1. Sr2TiNbSe6 (P4/mmm): PW91 formation enthalpy -1.19 eV/atom
2. monoclinic SnGeS2 (Cm, #8): DFT (LDA) formation enthalpy -0.42 eV/atom
3. tetragonal InGaS2 (P4/mmm, #123): DFT (LDA) (remark: without LO-TO splitting) ω_max(Γ) 256 1/cm
4. hexagonal Co2Ge: DFT (r2SCAN) (remark: doubtful: a missing or small moment may come from starting with too little spin, or none) formation enthalpy 0.08 eV/atom